hybrid DFT (HSE06) run on orthorhombic Li3BiSe4 [Cmmm, #65] finished: density of states within about 0.2 eV of the Fermi level = 0.166 states/eV per atom
hybrid DFT (HSE06) run on hexagonal CaAuBi [P63mc, #186], +3% equibiaxial strain in (0001), other strain components zero finished: density of states within about 0.2 eV of the Fermi level = 0.050 states/eV per atom